cubic AgF<sub>3</sub> (silver(III) fluoride) (Im-3), O<sub>F</sub> center, substitution level 1/24 by r2SCAN meta-GGA → density of states within about 0.4 eV of the Fermi level 0.351 states/eV per atom
orthorhombic CsB<sub>3</sub>H<sub>8</sub> (cesium octahydridotriborate) (Cmcm), neutral v<sub>H</sub> center (site 1 of 3), relative to the pure elements, supercell of 72 atoms by r2SCAN meta-GGA → defect formation energy 1.70 eV
RhPdZnGa (F-43m), (110) surface, 8.5 Å film by HSE06 hybrid DFT → calculated band gap 0.00 eV
tetragonal Ga1 Y3 Zn2 (P4/mmm), (110)-oriented surface, 5.0 Å slab by r2SCAN meta-GGA → work function 3.48 eV
Ti2NbSn (Cmcm), (010) surface, 9.6 Å film by vdW-DF3-opt2 → density of states within about 0.2 eV of the Fermi level 1.285 states/eV per atom
monoclinic Pt1 S5 Se1 Sn2 (Cm), sheet, 2-layer by GGA-PBEsol (remark: doubtful) → electron affinity 4.75 eV
tetragonal Ag1 Al1 Cu2 S4 (I-42m) by GGA-PBEsol → density of states within about 0.4 eV of the Fermi level 0.615 states/eV per atom
tetragonal Al4 Ca2 Pd1 Pt3 (P-4m2), Ag<sub>Pt</sub> center (4-fold site), substitution level 1/12 by SevenNet-0 (machine-learned potential) (remark: doubtful: it relaxed to a cell whose proportions differ from the given one's by over 8%) → substitution energy 1.49 eV